Simulation summary

We ran r2SCAN+rVV10 on Pb3HfSiS7 in P63 and found that its D_calc is 5.99 g/cm^3, its formation energy with respect to competing phases is 30 meV atom⁻¹ and its cohesive energy is 4.51 eV atom⁻¹.
We ran r²SCAN on La4Pt3 in I-43d and found that its D_calc is 9.88 g/cm^3, its formation energy with respect to competing phases is 11 meV atom⁻¹, its cohesive energy is 5.79 eV atom⁻¹ and its density of states at the Fermi level is 1.14 per eV per atom.
We ran r²SCAN on MgH3SCl3 in Pm and found that its D_calc is 2.13 g/cm^3 and its formation energy with respect to competing phases is 20 meV atom⁻¹.
We ran r2SCAN+rVV10 on Rb2Cu2TiSe4 in Ibam and found that its D_calc is 4.88 g/cm^3, its formation energy with respect to competing phases is 45 meV atom⁻¹ and its cohesive energy is 3.93 eV atom⁻¹.